DFT results

compound	space group	system	method	result
ZnSnP1.792As0.208	I-42d	random substitutional alloy	hybrid DFT (HSE06)	bandgap to the lowest conduction state at the zone-edge wave vector (0.5, 0.5, 0) 1.84 eV; energy of the lowest conduction band near the k-point (0.07, 0, 1) above the valence-band top 1.92 eV
beta-ZrSi	-	(010)-oriented surface, outermost layer Zr, subsurface Si	DFT (r2SCAN)	electron work function 3.14 eV
In(SeO3)(OH)	P-1	(011) surface, ending in SeO (out of SeO2) over O, O (out of SeO2) and InO, from the bulk band edges	hybrid DFT (HSE06)	electron affinity (EA) 2.69 eV
orthorhombic Sc3RhSi3	Pnma	V_Si (q = 0) defect, site 4c at 0.34 0.25 0.75, Si-rich	DFT (r2SCAN)	formation energy without structural relaxation 2.96 eV; change in total magnetic moment -1.5 Bohr magnetons
cubic PdGa	P2_13	(111)-oriented surface, outermost layer Ga, subsurface Pd	DFT (r2SCAN)	electron work function 4.42 eV
orthorhombic CaCu2O3	Pmmn	(100)-oriented surface, outermost layer CaCu2O3, subsurface CaCu2O3	DFT (r2SCAN)	local moment on the copper atoms nearest the surface 0.39 Bohr magnetons
hexagonal Ga2S3	P61	O on S's site, site 6a at 0.01 0.67 0.71	r2SCAN with HSE06 band edges	number of unpaired electrons per defect of charge +1 1; number of unpaired electrons per defect of charge 0 0.00
trigonal BiScWO6	P-31c	(0001)-oriented surface, outermost layer a half layer of Bi, subsurface 3 O	DFT (r2SCAN)	specific surface energy 0.40 J m-2